CdZn3S2Te2 in Pm, no. 6 by r2SCAN => theoretical VBM–CBM gap 0.88 eV
SbS2 in C2/m, no. 12 by r²SCAN+D3(BJ) => theoretical VBM–CBM gap 0.94 eV
Rb2LaBiSe4 in P2/m, no. 10 by GW (G₀W₀@HSE06) => theoretical VBM–CBM gap 2.82 eV
RuCd2 in I4/mcm, no. 140 by HSE06 => theoretical VBM–CBM gap 0.00 eV